[r2SCAN+rVV10] NbP2Se7 [F222]: magnetization M = 0.0 μB per atom